{"compound": "aqueous reaction of the HF2⁻ ion with ZrF3-NH2 (a model cluster for the oxidised surface of zirconium nitride) that breaks the Zr–N bond", "system": "3 further explicit waters, etchant at 1 mol/L, a path on which the metal first binds the new group", "method": "ωB97M-V/C-PCM//B3LYP-D4", "remark": "this method missed its lab check; includes the metal's uptake of water; the metal may hold too few waters", "Gibbs free energy of the product complex relative to the separated reactants at 25 °C [kJ/mol]": -249.1}
{"compound": "Si(NH2)3-NH2 + HCl reaction in water (Si–N bond breaking, silicon nitride cluster model)", "system": "3 further explicit waters, etchant at 1 mol/L, its parts already together, direct path with no adduct", "method": "LC-ωPBE-D3(BJ)/SMD//B3LYP-D4", "remark": "this method missed its lab check", "Gibbs free energy of the product complex relative to the separated reactants at 25 °C [kJ/mol]": -66.9}